Computed values

- Hf₃BN [P2₁/m, #11]: GGA-PBEsol net magnetic moment μ 0.0 Bohr magnetons per atom
- Os₂MgSi [P4/mmm, #123]: GGA-PBE net magnetic moment μ 0.0 Bohr magnetons per atom
- RbZn2AlAs3 [P42/mmc]: r2SCAN+rVV10 net magnetic moment μ 0.0 Bohr magnetons per atom
- FeNaS₂ [R3m, #160]: r²SCAN net magnetic moment μ 0.0 Bohr magnetons per atom
- Gd2MgSi2 [P4/mbm]: r²SCAN net magnetic moment μ 0.0 Bohr magnetons per atom
- KAl(SO4)2 [P-3]: GGA-PBE net magnetic moment μ 0.0 Bohr magnetons per atom
- K₂CsAs₇ [R3, #146]: r²SCAN net magnetic moment μ 0.0 Bohr magnetons per atom
- MoFeI₄Cl [C2/m, #12]: r2SCAN+U+rVV10 net magnetic moment μ 0.0 Bohr magnetons per atom
- Fe6Co9Cu [Pm-3m]: r²SCAN net magnetic moment μ 2.1 Bohr magnetons per atom
- Au₅Ir₃Tm₈ [Pm3̄m, #221]: r²SCAN (remark: 4f moments left out) net magnetic moment μ 0.0 Bohr magnetons per atom
- TaNbS2Cl6 [P-1]: r2SCAN+rVV10 net magnetic moment μ 0.0 Bohr magnetons per atom
- Nb₂Hf₄O₁₃ [Ima2, #46]: HSE net magnetic moment μ 0.0 Bohr magnetons per atom
- In₂PbS₄ [Pnma, #62]: r2SCAN+rVV10 net magnetic moment μ 0.0 Bohr magnetons per atom
- MnCoO₃ [R3̄, #148]: r²SCAN net magnetic moment μ 0.0 Bohr magnetons per atom; vs observed: saturation moment per atom 0.144 μB (ilmenite, extrapolated to 0 K and infinite field)
- sodium ozonide (NaO₃) [Imm2, #44]: r2SCAN+rVV10 net magnetic moment μ 0.0 Bohr magnetons per atom
- CrCs₂F₆ [Fm3̄m, #225]: r2SCAN+U (remark: the magnetic order is undecided) net magnetic moment μ 0.2 Bohr magnetons per atom
- Be₃Sc₄Ge₄ [P6̄m2, #187]: r²SCAN net magnetic moment μ 0.0 Bohr magnetons per atom
- magnesium tetrahydroborate (Mg(BH₄)₂) [P4₂nm, #102]: r²SCAN net magnetic moment μ 0.0 Bohr magnetons per atom
- lithium borocarbide (LiBC) [P6₃/mmc, #194]: r²SCAN net magnetic moment μ 0.0 Bohr magnetons per atom
- chalcopyrite silver gallium ditelluride: HSEsol net magnetic moment μ 0.0 Bohr magnetons per atom
- Lu₂PbCaO₅ [Cmcm, #63]: GGA-PBEsol net magnetic moment μ 0.0 Bohr magnetons per atom
- URh3B2 [P6/mmm]: r²SCAN net magnetic moment μ 0.0 Bohr magnetons per atom
- MoWTaN [P4/nmm, #129]: GGA-PBE net magnetic moment μ 0.0 Bohr magnetons per atom
- Cs3AlBi2 [Ibam]: GGA-PBE net magnetic moment μ 0.0 Bohr magnetons per atom